Simulation summary

## TaCu₂Zn₃ (space group P4/mmm), neutral zinc antisite on the tantalum site, 24-atom cell, from the pure elements
PET-MAD-S 1.6 (machine-learned potential) results
defect formation energy: 0.31 eV

## (100) PtTe₅ surface (space group Cmmm), 4.1 Å film
MS-B86bl results
remark: doubtful: it includes the strain energy of another functional's geometry
E_surf: 0.31 J/m2

## Hf₃Te₂ (space group I4/mmm), iodine replacing tellurium, 1 in 10
DFT-LDA results
N(E) within ~0.4 eV of EF: 0.625 states/eV per atom

## (112̄0) B₅SbAs₄ surface (space group R3m), 6.9 Å film
vdW-DF-C09 results
electron affinity (EA): 4.75 eV

## RbSnCl2I (space group P-1), (110) surface, 13.8 Å film
HSE06 hybrid DFT results
ionisation energy: 6.54 eV

## BaNi₄O₈ (space group R3̄m)
r2SCAN meta-GGA results
remark: doubtful: the average over energy may be far from the value at the Fermi level itself, and can even change the other way
N(E) within ~0.4 eV of EF: 0.390 states/eV per atom
spin polarization near the Fermi level: 13.73 %

## Y₅AgZn₂ (space group Fmmm), lutetium replacing yttrium (15-fold site), 1 in 20
r²SCAN+SOC results
N(E) within ~0.4 eV of EF: 1.029 states/eV per atom

## CoO (cobalt monoxide) (space group P6₃mc)
HSEsol results
remark: not the ground state
largest single-site spin moment (m_max): 2.482 μB
experiment: CoO (Fm-3m): ordered moment 3.8 μB (for Co, bulk)

## (112̄0) Nb₄InC₂Bi surface (space group P6̄m2), 4.9 Å film
HSE06 hybrid DFT results
workfunction: 3.92 eV

## γ-titanium aluminide, rhodium replacing titanium, 25% Rh
HSE06 hybrid DFT results
N(E) within ~0.4 eV of EF: 0.507 states/eV per atom

## ordered Hf₂.₅Zr₀.₅Fe₄In (space group C2/m)
GGA-PBEsol results
volume per atom: 14.7 Å³/atom

## La₂Rh₃Ge (space group R3̄m), neutral missing germanium atom, 24-atom cell
r2SCAN meta-GGA results
N(E) within ~0.4 eV of EF: 0.449 states/eV per atom